Compound & Symmetry & System & Functional & Mean outward NN displacement Δr around the defect [Å] & max. displacement of host atoms [Å] \\
\hline
ordered Ga0.4Al0.6N & R3m, No. 160 & neutral v_{N} center (site 5 of 5), supercell size: 40 atoms & r²SCAN & -0.027 & 0.141 \\